{"formula": "Zn6Ti3SiGe2", "sg": "C2/m, monoclinic", "xc": "PET-MAD-S 1.6 (machine-learned potential)", "VRH shear modulus G [GPa]": 55.78, "Young's modulus E in the Hill approximation [GPa]": 142.5, "ω_max(Γ) of the simulation cell [cm-1]": 316.3, "enthalpy of mixing ΔH_mix from the P4/mmm end members TiZn2Si and TiZn2Ge [meV per atom]": 0.537, "Poisson's ratio ν_H in the Hill approximation": 0.277, "longitudinal wave speed c_L in a polycrystal [km/s]": 5.171}
{"formula": "Ba3SSe2", "sg": "C2/c, monoclinic", "xc": "PET-OMAD-S (machine-learned potential)", "VRH shear modulus G [GPa]": 21.50, "Young's modulus E in the Hill approximation [GPa]": 54.62, "Poisson's ratio ν_H in the Hill approximation": 0.270, "longitudinal wave speed c_L in a polycrystal [km/s]": 3.743, "transverse sound velocity v_t of the polycrystalline aggregate [km/s]": 2.099, "Debye temperature from elastic constants [K]": 214.4}
{"formula": "AgSr2LiP2", "sg": "P-6m2, hexagonal", "xc": "BEEF-vdW", "VRH shear modulus G [GPa]": 33.82, "Young's modulus E in the Hill approximation [GPa]": 82.06, "c11 [GPa]": 108.9, "c12 [GPa]": 34.56, "c13 [GPa]": 21.27}
{"formula": "PdKCsO2", "sg": "C2/m, monoclinic", "xc": "DFT (PBEsol)", "VRH shear modulus G [GPa]": 19.53, "Young's modulus E in the Hill approximation [GPa]": 52.09, "Poisson's ratio ν_H in the Hill approximation": 0.334, "longitudinal wave speed c_L in a polycrystal [km/s]": 3.690, "transverse sound velocity v_t of the polycrystalline aggregate [km/s]": 1.845}